Simulation summary

ThCr2Si2-type BaCo2As2 by r2SCAN+rVV10 => ρ 6.92 g/cm³, signed distance to the hull of all other phases (positive above) -19 meV atom⁻¹, cohesive energy per atom 4.31 eV/atom, D(E_F) 0.58 per eV per atom
indium vanadium tungsten oxide In7V8WO32 (space group C2/m, monoclinic) by DFT-r2SCAN => ρ 4.89 g/cm³, signed distance to the hull of all other phases (positive above) 45 meV atom⁻¹, cohesive energy per atom 5.45 eV/atom
Ir6ZnAl5 intermetallic (space group Cmmm, orthorhombic) by DFT-r2SCAN => ρ 14.00 g/cm³, signed distance to the hull of all other phases (positive above) -9 meV atom⁻¹, cohesive energy per atom 6.12 eV/atom, D(E_F) 0.10 per eV per atom
SrAu2Al5 intermetallic (space group Immm, orthorhombic) by DFT-r2SCAN => ρ 6.57 g/cm³, signed distance to the hull of all other phases (positive above) 14 meV atom⁻¹, cohesive energy per atom 3.82 eV/atom, D(E_F) 0.26 per eV per atom
VSe2I2 (space group C2/m, monoclinic) by r2SCAN+rVV10 => ρ 5.22 g/cm³, signed distance to the hull of all other phases (positive above) 45 meV atom⁻¹, cohesive energy per atom 3.15 eV/atom
scandium indium telluride ScInTe3 (space group Fddd, orthorhombic) by DFT-r2SCAN => ρ 5.61 g/cm³, signed distance to the hull of all other phases (positive above) 95 meV atom⁻¹, cohesive energy per atom 3.50 eV/atom
ScSeI (space group Pmmn, orthorhombic) by rev-vdW-DF2 => ρ 4.56 g/cm³, signed distance to the hull of all other phases (positive above) -1 meV atom⁻¹
As2SeS2 (space group P2_1/c, monoclinic) by r2SCAN+D4 => ρ 3.97 g/cm³, signed distance to the hull of all other phases (positive above) 20 meV atom⁻¹